First-principles data

Task: estimate the PET-MAD-S 1.6 (machine-learned potential) result for Ca2MgWN4 (Pmn21, No. 31).
Answer: formation energy -1.2 eV/atom

Q: What does HSE06 hybrid DFT give for the (100) surface of CaAu2Al (Pnma) (7.5 Å film) (remark: doubtful: it includes the strain energy of another functional's geometry)?
A: The surface energy is 1.2 J/m2.

Task: estimate the HSE06+D3 result for AsSeCl (C2/m).
Answer: mean spacing of the layers 6.304 Å

Task: estimate the r2SCAN meta-GGA result for Fe-site Co (Co(Fe)) in Fe2Ni7 (P-62m, No. 189) (site fraction 1/6).
Answer: density of states within about 0.4 eV of the Fermi level 0.873 states/eV per atom, spin polarisation near the Fermi level -66.78 %, net spin moment of the cell 29.91 μB and largest spin moment on one atom 2.977 μB

Task: estimate the DFT-LDA result for a neutral Ti vacancy defect (v(Ti)) in TiNi9Sb2 (P4/mmm, No. 123) (vs. pure elements, 48 atoms/cell) (remark: doubtful: it includes the strain energy of another functional's geometry).
Answer: formation energy 3.9 eV

Q: What does r2SCAN meta-GGA give for D022 VNi3?
A: The density of states within about 0.4 eV of the Fermi level is 0.757 states/eV per atom.

Q: What does DFT (PBEsol) give for a (010)-oriented surface of Sc3Rh (Pnma, No. 62) (12.6 Å thick film)?
A: The work function is 3.0 eV.

Task: estimate the HSE06 hybrid DFT result for a (110)-oriented surface of Ag7Cu (P4/mmm, No. 123) (8.1 Å thick film).
Answer: work function 3.9 eV

Q: What does r2SCAN meta-GGA give for La3CoGa3Sn2 (P-62m)?
A: The volume is 24 Å³/atom.

Q: What does DFT-LDA give for a (110)-oriented surface of sodium metagallate (I-42d, No. 122) (7.3 Å thick film)?
A: The electron affinity is 3.6 eV.

Q: What does rev-vdW-DF2 give for In2AlGaSe3Te (Pm, No. 6)?
A: The mean electron effective mass is 0.10 m_e.

Task: estimate the PBEsol+DMFT result for a (110)-oriented surface of MgZrCo2 (Fm-3m, No. 225) (4.3 Å thick film).
Answer: largest lasting moment of a d shell in the paramagnet 0.318 μB, largest instantaneous moment of a d shell 1.411 μB and mass enhancement of the quasiparticles 1.498

Task: estimate the HSE06 hybrid DFT result for a (010)-oriented surface of Rb2TiF5 (Immm, No. 71) (15.8 Å thick film).
Answer: ionization energy 3.6 eV

Q: What does DFT (PBEsol) give for a (11-20)-oriented surface of Rb2LiRhBr6 (P-3m1, No. 164) (14.5 Å thick film)?
A: The ionization energy is 5.6 eV.

Task: estimate the r2SCAN meta-GGA result for Y2CuAl3 (P63/mmc, No. 194).
Answer: formation energy -0.5 eV/atom

Task: estimate the r2SCAN meta-GGA result for a neutral O interstitial in MgYPd5P2 (P4/mmm) (36-atom cell).
Answer: largest shift of a host atom 0.388 Å

Q: What does r2SCAN meta-GGA give for the (11-20) surface of Pb3Se2Te (P-3m1) (4.4 Å film)?
A: The ionization energy is 5.0 eV.

Q: What does rMS-RPBEl give for As-site Ge (Ge(As)) (site 2 of 4) in Mn4As6S3 (R3m, No. 160) (site fraction 1/12) (remark: doubtful: it includes the strain energy of another functional's geometry)?
A: The substitution energy is 0.4 eV.

Q: What does r2SCAN meta-GGA give for CaCu2Al (R3m)?
A: The lattice constant a is 4.196 Å, the lattice constant c is 15.53 Å, the density is 4.084 g/cm³, the mean distance to the nearest neighbour is 2.576 Å and the shortest distance between two atoms is 2.437 Å.

Task: estimate the rMS-RPBEl result for Ti-site Ge (Ge(Ti)) in cubic titanium disulphide (Fd-3m, No. 227) (site fraction 1/16) (remark: doubtful: it includes the strain energy of another functional's geometry).
Answer: substitution energy 3.8 eV

Task: estimate the r2SCAN meta-GGA result for Co13Au2Ni12 (Cm, No. 8) (near pair).
Answer: density of states within about 0.4 eV of the Fermi level 0.887 states/eV per atom, spin polarisation near the Fermi level -69.58 %, net spin moment of the cell 32.66 μB, largest spin moment on one atom 2.004 μB and interaction energy of the pair (negative for attraction) -0.100 eV

Q: What does DFT (PBEsol) give for Mg6Zn3HgS2Te8 (Cm, No. 8)?
A: The density is 4.557 g/cm³, the mean distance to the nearest neighbour is 2.626 Å, the lattice constant a is 36.03 Å, the lattice constant b is 4.367 Å, the lattice constant c is 7.557 Å and the β of the conventional cell is 94.00 °.

Task: estimate the DFT (PBEsol) result for S-site Te (Te(S)) (next to 1 Cu, 1 Mn and 2 Zr) in CuMnZrS4 (Imma, No. 74) (site fraction 1/16).
Answer: substitution energy 1.5 eV

Q: What does r2SCAN+rVV10 give for Zn substituting for Mo in MoO3-II (P21/m) (12.5% Zn)?
A: The lattice constant a is 3.957 Å, the lattice constant b is 3.670 Å, the lattice constant c is 6.973 Å, the mean distance from the doped site to its 4 nearest neighbours is 1.988 Å and the change in volume per atom is -0.737 %.